Simulation summary

Compound  Symmetry  Functional  Mixing enthalpy with respect to Cm WMoSe₄ and Cm WHfSe₄ [meV atom⁻¹]
MoHfW₂Se₈  #1  rev-vdW-DF2  26.74